Calculations on a surface O atom (bonded to 3 Zn, and to Zn of the adsorbate; level with the adsorbate-free surface's top heavy atom) beside the adsorbed product of the step ZnEt2 → ZnEt* + Et* on bare wurtzite ZnO(10-10) (coverage 0.75 per nm²) with r2SCAN on r2SCAN+rVV10 geometries (remark: the product may have lower forms) yield a Bader atomic charge q(O) in the electronic ground state of -1.26 e and a net Bader charge of the core-ionized oxygen atom, core-hole charge included of -0.80 e. With one-shot HSE06 on r2SCAN+rVV10 orbitals and geometries, we obtain for a Pca2_1 HfO2 (111) slab in vacuum (6 cation layers) (P ∥ c, 1 OH⁻ (positive face) and 1 H⁺ (negative face) per 45 Å² cell, with 2 Al in place of Hf and 1 missing O, dopants in the midplane layers) (remark: not checked against measurements; the doped film is only metastable; sensitive to the arrangement of H; the k-mesh can miss a band edge) an ionization energy at the positive polar face of 7.28 eV, an IE of the P⁻ face of 6.58 eV, an electron affinity of the positive polar surface of 1.74 eV, an electron affinity (negative polarization face) of 1.03 eV and a calculated energy gap (counting any surface states) of 5.54 eV. Calculations on the recoil ejection of HfF from the surface of (001)-oriented fluorinated monoclinic HfO2 with 7.6 bridging F per nm², then modified by 5.7 exchanges per nm² of O for 2 F (E_recoil = 7.658 eV applied to HfF as a whole along the outward surface normal, 2 Hf-O and 5 Hf-F surface bonds, Hf 1.61 Å below the topmost atom, 1.06 nm² cell, 0 K, single trajectory, desorbing fragment = kicked atoms and any ligands dragged along, minus those lost) with r2SCAN molecular dynamics (remark: may be off, as the trajectory didn't conserve energy well) yield a normal kinetic energy of the departing fragment at 242.04 fs of 0.82 eV and a normal kinetic energy of the departing fragment at 308.03 fs of 0.35 eV. With r2SCAN+rVV10, we obtain for the ligand transfer F* + AlCl(CH3)2 → CH3* + AlFCl(CH3), which hands CH3 to a top Zr atom (originally bonded to 5 F and 3 O; already with 1 CH3 in place of as many F) on fluorinated m-ZrO2(-111), F areal density 18.0 × 10¹⁴ cm⁻² (1.33 nm² supercell) (remark: not checked against measurements; the starting surface has a lower form; the surface is metastable, as it has a lower form) a ΔE_ads before reaction (negative if bound) of -1.49 eV and a net reaction energy including product desorption, relative to the separated reactants of 0.77 eV. Calculations on the reaction B(C2H5)3(g) → B(C2H5)2* + C2H5* (dissociative adsorption; B(C2H5)2 goes to the In adatom and C2H5 to the In rest atom) at an adatom and the nearest rest atom (bare In and bare In) on clean In-adatom InN(0001)-(2×2) surface (1.30 nm² supercell) with rev-vdW-DF2//r2SCAN+rVV10 (remark: not checked against measurements; its electronic state is in doubt) yield a reaction energy relative to the separated reactants of 0.29 eV. Calculations on interstitial B at the C core of the 90° Shockley partial in silicon carbide (space group F-43m) (Burgers vector 1/6⟨112⟩, line along ⟨110⟩, glide plane (111), core structure: glide set, with the double-period reconstruction, one defect per 12.3 Å of line) with DFT-r2SCAN yield a d_min(B–X) in bulk, X = any neighboring atom, charge state +3 of 1.74 Å and a q_Löwdin(B), bulk, defect charge +3 of 0.20 e. With DFT-r2SCAN, we obtain for an In atom (bonded to 5 O; 2.67 Å from the defect) at an O vacancy (charge +2; the missing O was bonded to 4 In; nearest metals In at 2.4 Å, In at 2.4 Å, In at 2.6 Å, In at 2.7 Å and Ga at 3.3 Å) in In-Ga-Zn oxide (amorphous, 3:2:1 metal atomic ratio) (remark: such values missed their lab check, which had only other elements; a learned potential made the glass; includes a lasting rearrangement of the glass) a ¹¹⁵In nuclear quadrupole coupling constant (C_Q) of 179 MHz and a η (EFG) of 0.56. Calculations on a free-standing (11-20) film of 10 cation layers cut from α (corundum, R-3c) Ga2O3 (indexed on a 5.0 × 5.0 × 13.4 Å cell, bare) with one-shot HSE06 on r2SCAN+rVV10 orbitals and geometries (remark: not checked against measurements; the k-mesh can miss a band edge) yield an ionisation potential averaged over the two faces of 8.28 eV, an electron affinity averaged over both surfaces of 4.65 eV and a calculated energy gap (counting any surface states) of 3.63 eV. Calculations on a Zn atom (bonded to 4 O; 3.40 Å from the defect) at interstitial H (charge -1; as H on metal; nearest metals Ga at 1.6 Å, Zn at 1.8 Å, Ga at 3.0 Å, Ga at 3.1 Å and Ga at 3.2 Å) in amorphous gallium zinc oxide with an atomic Ga:Zn ratio of 2:1 with DFT-r2SCAN (remark: not checked against measurements; a learned potential made the glass; usually not the lowest form at this charge; includes a lasting rearrangement of the glass; without the cell's charged background, about 0.2 eV higher per unit of positive charge; with the core hole its sign may differ) yield an initial-state Zn 1s core-level binding energy shift relative to the Zn average in the defect-free film of 0.14 eV and a Zn 1s binding energy shift in the initial-state approximation, relative to the same atom without the defect of 0.41 eV. Calculations on the decomposition of surface-bound POF3 to surface-bound PF2O and fluorine adatom on Rh(100) with rev-vdW-DF2 (remark: this method missed its lab check) yield an activation energy from the adsorbed reactant of 0.20 eV and an apparent activation energy relative to the gas-phase reactant of -0.62 eV. With r2SCAN on HSE06 geometries, we obtain for the B-H pair (B_Si–H_i) in zircon-type hafnium silicate (charge -1, spin 1/2, about C1 symmetry, nucleus: H with 1 O at 0.97 Å, part of the defect, 2.1 Å from the atom with the most spin) (remark: this charge is never the stable one) an A_iso(¹H) of -0.06 MHz, a ¹H anisotropic hyperfine constant b (A∥ = a + 2b) of 2.40 MHz and a Voronoi spin population of the atom of 0.003 electrons. With DFT-r2SCAN, we obtain for titanium-doped tetragonal-phase Hf0.75Zr0.25O2 (P42/nmc), doping level 3.12% of cation sites (relaxed lattice parameters and positions (zero stress), one Hf23Zr8TiO64 SQS, no configurational averaging) (remark: not checked against measurements) a mean optical dielectric constant of 4.86. Calculations on a single Ag-for-Ti substitution 4.5 Å deep in the Si-terminated C49-TiSi2(021) slab (axes a < c < b) with RPBE on rescaled rev-vdW-DF2 geometries (remark: the same calculation in rev-vdW-DF2 missed its lab check on pure metals; the real surface would probably be partly covered by its own adatoms) yield a substitution energy E_sub (Ag on the Ti site, elemental solid reference states) of 4.07 eV. Calculations on a single Mg adatom on bare ZrN(100) with r2SCAN+rVV10 (remark: the program warned about an electronic state) yield a nearest N neighbor distance at the minimum-energy binding site of 2.18 Å, a height h at the preferred adsorption site, above the top atom of the clean surface of 2.13 Å, a Bader charge at the most stable site of 0.36 e and an adatom local spin magnetic moment, magnitude, by Hirshfeld analysis at the energetically most favorable site of 0.00 μ_B. With DFT-r2SCAN, we obtain for Pt at the Al position (PtAl) in ordered Ga0.875Al0.125As (space group F-43m) (ordered alloy) (remark: the spin is unsure) a no. of unpaired electrons for defect charge +1 of 0.0, a no. of unpaired electrons for defect charge 0 of 1, a no. of unpaired electrons for defect charge -1 of 2, a no. of unpaired electrons for defect charge -2 of 1, an on-site magnetic moment of Pt in the 0 charge state, integrated over the PAW sphere of 0.29 μ_B and an on-site magnetic moment of Pt in the -1 charge state, integrated over the PAW sphere of 0.61 μ_B. Calculations on AlN(0001) (0.75 ML OH and 0.25 ML H2O filling the Al top sites) + 4.0 HCl adsorbed per nm² (1.00 nm² supercell) with HSE06//r2SCAN+rVV10 (remark: a rebuilt layer, which a real surface needn't reach; the polar slab has an unscreened field; the starting surface has a lower form) yield a VBM of the upper half of the slab vs. vacuum of -7.65 eV.